{"compound": "Ba2PdPt4Sn3", "space_group": "P-4m2", "method": "r2SCAN", "per-atom electron population of the occupied Ba(5p) states": 6.0, "Ba 5p-band center vs. E_F (occupied states) [eV]": -13.29, "per-atom electron population of the occupied Pd(4d) states": 9.4, "Pd 4d-band center vs. E_F (occupied states) [eV]": -2.21, "per-atom electron population of the occupied Pt(5d) states": 9.2, "Pt 5d-band center vs. E_F (occupied states) [eV]": -3.11}